Simulation summary

Sc4ZrN5(010) surface (space group Immm)
functional: r²SCAN
remark: on (010), N next to Sc, H to N
r2SCAN dissociative adsorption energy of NH3 (adjacent fragments): -0.30 eV

ZrMnSi(101) surface (space group Pnma)
functional: r²SCAN
remark: on (101), next to Mn and Zr
r2SCAN dissociative adsorption energy of NH3 (adjacent fragments): -2.27 eV

C15 HfFe2(311) surface (space group Fd-3m)
functional: r²SCAN
remark: on (311), N next to Hf, H to Fe
r2SCAN dissociative adsorption energy of NH3 (adjacent fragments): -2.34 eV

Ca7Pb3O2(010) surface (space group Cmmm)
functional: r²SCAN
remark: on (010), N next to Ca and Pb, H to Pb
r2SCAN dissociative adsorption energy of NH3 (adjacent fragments): -0.11 eV

CaAg6Ga2(102) surface (space group P4/mmm)
functional: r²SCAN
remark: on (102), next to Ca and Ga
r2SCAN dissociative adsorption energy of NH3 (adjacent fragments): -0.81 eV

ZrNi4In (space group F-43m), (100) surface
functional: r²SCAN
remark: on (100), next to Ni and Zr
r2SCAN dissociative adsorption energy of NH3 (adjacent fragments): -1.80 eV

Sc2ZrN3(001) surface (space group I4/mmm)
functional: r²SCAN
remark: on (001), N next to Sc, H to N
r2SCAN dissociative adsorption energy of NH3 (adjacent fragments): -0.23 eV

AgZn2Al(101) surface (space group Pmm2)
functional: r²SCAN
remark: on the ZnAl side of (101), N next to Al, H to Ag, Al and Zn
r2SCAN dissociative adsorption energy of NH3 (adjacent fragments): -0.05 eV

TiCoSi(210) surface (space group Pnma)
functional: r²SCAN
remark: on (210), next to Co and Ti
r2SCAN dissociative adsorption energy of NH3 (adjacent fragments): -1.23 eV

ScCoAl (space group Amm2), (100) surface
functional: r²SCAN
remark: on the Sc side of (100), N next to Al and Sc, H to Sc
r2SCAN dissociative adsorption energy of NH3 (adjacent fragments): -1.56 eV

rock-salt titanium carbide(100) surface (space group Fm-3m)
functional: r²SCAN
remark: on (100), N next to Ti, H to C
r2SCAN dissociative adsorption energy of NH3 (adjacent fragments): 0.14 eV

LaZn3Ge(112) surface (space group I4mm)
functional: r²SCAN
remark: on the Ge side of (112), N next to La, H to Ge
r2SCAN dissociative adsorption energy of NH3 (adjacent fragments): -0.07 eV